r²SCAN+rVV10 predicts that a Si atom (bonded to H and 3 C, and to Hf of the surface) of intact adsorbed SiHMe3 on clean (001)-oriented monoclinic HfO$_{2}$ surface (coverage 0.95 per nm²) (remark: the surface is metastable, as it has a lower form; at best metastable, as a reacted form is lower) has a bonded Si–H distance of 1.54 Å, a Si-C bond length (min) of 1.85 Å, a length of the longest silicon–carbon bond of 1.87 Å, a distance from adsorbate Si to the bonded surface Hf atom of 3.25 Å and a vertical position with respect to the top non-H surface atom prior to adsorption of 2.2 Å.